DFT results

PBEsol run on rhombohedral Li2NbO6Ta [R-3] (remark: without LO-TO splitting) finished: highest-frequency Γ mode without LO–TO splitting = 890 1/cm
PBEsol run on hexagonal CrN [P63/mmc] finished: mass density = 6.960 g/cm3, mean NN distance = 2.001 Å, cell length a = 2.669 Å, c = 5.104 Å, average distance from the Cr site to its 6 nearest neighbors = 2.001 Å; vs lab value: CrN (fcc, Fm-3m): density 6.12 g/cm³
SevenNet-l3i5 (machine-learned potential) run on rhombohedral Hg2S6TeZn5 [R3m], -2% equibiaxial strain in (0001) finished: V/N = 22.8 Å^3/atom
PET-OMat-S (machine-learned potential) run on trigonal As2Ga3N [P3m1] finished: ΔEf = -0.11 eV atom⁻¹